First-principles data

AgCu (#156), (112̄0)-plane biaxial strain: -2.25%, cell clamped out of plane by DFT (r2SCAN) (remark: doubtful) -> total energy per atom referenced to zero strain 13.68 meV/atom
α-LiAlO₂, -1% strain applied along the [0001] axis by DFT-PBEsol -> total energy per atom referenced to zero strain 0.568 meV/atom, uniaxial stress (tension positive) -2.383 GPa
HfRhGe (#189), (0001) plane strained biaxially by +2% by SevenNet-0 (machine-learned potential) -> total energy per atom referenced to zero strain 5.577 meV/atom, average in-plane stress (σ_xx + σ_yy)/2 (tensile > 0) 2.563 GPa
CoCu3Al3 (R3m), +2.4% biaxial strain in the (0001) plane by MACE-MPA-0 (machine-learned potential) -> total energy per atom referenced to zero strain 8.845 meV/atom, average in-plane stress (σ_xx + σ_yy)/2 (tensile > 0) 4.296 GPa
HfO₂ (#137), (001)-plane biaxial strain: +1.6%, cell clamped out of plane by SevenNet-l3i5 (machine-learned potential) -> total energy per atom referenced to zero strain 10.33 meV/atom, average in-plane stress (σ_xx + σ_yy)/2 (tensile > 0) 8.961 GPa
PbGeSSe (#6), (001) plane strained biaxially by +2.4% by rev-vdW-DF2 -> total energy per atom referenced to zero strain 7.510 meV/atom, average in-plane stress (σ_xx + σ_yy)/2 (tensile > 0) 1.941 GPa
InOF (Fddd), +0.75% biaxial strain in the (010) plane by DFT-PBE -> total energy per atom referenced to zero strain 0.337 meV/atom, average in-plane stress (σ_xx + σ_yy)/2 (tensile > 0) 1.383 GPa
PdPbBi (I4mm), +1.5% biaxial strain in the (001) plane by LDA (VWN) (remark: doubtful: it includes the strain energy of another functional's geometry) -> total energy per atom referenced to zero strain 10.55 meV/atom